Simulation summary

## Li₄CaMgSi₂ (R3m, #160), (112̄0)-oriented surface, 4.5 Å thin film
GGA-PBEsol results
average nearest-neighbor distance ⟨dNN⟩: 2.655 angstrom
film thickness (nucleus to nucleus): 2.629 angstrom
shortest interatomic distance: 2.571 angstrom

## V₂HfSi (Fm3̄m, #225), (110)-oriented surface, 4.3 Å thin film
GGA-PBEsol results
remark: doubtful
average nearest-neighbor distance ⟨dNN⟩: 2.519 angstrom
film thickness (nucleus to nucleus): 2.701 angstrom
shortest interatomic distance: 2.513 angstrom

## ordered Sn₀.₅Ge₀.₅O₂ (P2₁/c, #14), (001)-oriented surface, 9.9 Å thin film
GGA-PBE results
average nearest-neighbor distance ⟨dNN⟩: 1.903 angstrom
film thickness (nucleus to nucleus): 9.512 angstrom
shortest interatomic distance: 1.809 angstrom

## WGeSn (C2/m, #12), (100)-oriented surface, 17.3 Å thin film
GGA-PBEsol results
average nearest-neighbor distance ⟨dNN⟩: 2.728 angstrom
film thickness (nucleus to nucleus): 16.48 angstrom
shortest interatomic distance: 2.614 angstrom

## rutile VO₂, (100)-oriented surface, 11.3 Å thin film
GGA-PBEsol results
average nearest-neighbor distance ⟨dNN⟩: 1.839 angstrom
film thickness (nucleus to nucleus): 11.01 angstrom
shortest interatomic distance: 1.738 angstrom

## ScZnInO4 (R3m), (11-20) surface, 3.4 Å film
GGA-PBEsol results
average nearest-neighbor distance ⟨dNN⟩: 1.960 angstrom
film thickness (nucleus to nucleus): 2.580 angstrom
shortest interatomic distance: 1.891 angstrom

## TaW3 (Fm-3m), (110) surface, 4.5 Å film
GGA-PBEsol results
average nearest-neighbor distance ⟨dNN⟩: 2.609 angstrom
film thickness (nucleus to nucleus): 2.350 angstrom
shortest interatomic distance: 2.584 angstrom

## Li₃As (Pm3̄m, #221), (111)-oriented surface, 11.4 Å thin film
GGA-PBEsol results
average nearest-neighbor distance ⟨dNN⟩: 2.711 angstrom
film thickness (nucleus to nucleus): 9.022 angstrom
shortest interatomic distance: 2.678 angstrom

## Al, (0001) film, about 7 Å thick, with Co for the outermost Al
GGA-PBEsol results
average nearest-neighbor distance ⟨dNN⟩: 2.421 angstrom
thickness excluding van der Waals radii: 3.580 angstrom
substituent–host nearest-neighbor distance in the film: 2.421 angstrom

## fluorite-type PtAl2 (Fm-3m), (110) surface, 12.6 Å film
GGA-PBE results
average nearest-neighbor distance ⟨dNN⟩: 2.537 angstrom
film thickness (nucleus to nucleus): 10.35 angstrom
shortest interatomic distance: 2.519 angstrom

## Au3In2Bi (C2/m), (010) surface, 5.4 Å film
GGA-PBE results
average nearest-neighbor distance ⟨dNN⟩: 2.923 angstrom
film thickness (nucleus to nucleus): 3.032 angstrom
shortest interatomic distance: 2.895 angstrom

## alpha-quartz GeO₂ (P3₂21, #154), (0001)-oriented surface, 5.8 Å thin film
GGA-PBE results
average nearest-neighbor distance ⟨dNN⟩: 1.711 angstrom
film thickness (nucleus to nucleus): 5.107 angstrom
shortest interatomic distance: 1.639 angstrom

## PtIn2 (Fm-3m), (111) surface, 11.2 Å film
GGA-PBE results
average nearest-neighbor distance ⟨dNN⟩: 2.777 angstrom
film thickness (nucleus to nucleus): 9.151 angstrom
shortest interatomic distance: 2.763 angstrom

## AuCu₃Sn₄ (P3̄m1, #164), (101̄0)-oriented surface, 10.8 Å thin film
GGA-PBEsol results
average nearest-neighbor distance ⟨dNN⟩: 2.578 angstrom
film thickness (nucleus to nucleus): 9.334 angstrom
shortest interatomic distance: 2.462 angstrom

## TaWMoS₆ (Cm, #8), nanosheet, 2L
PBE+D3(BJ) results
average nearest-neighbor distance ⟨dNN⟩: 2.413 angstrom
thickness excluding van der Waals radii: 9.092 angstrom
mean interlayer d-spacing: 5.926 angstrom

## B2 RuZr (Pm-3m), (110) surface, 6.9 Å film
GGA-PBEsol results
average nearest-neighbor distance ⟨dNN⟩: 2.739 angstrom
film thickness (nucleus to nucleus): 4.606 angstrom
shortest interatomic distance: 2.677 angstrom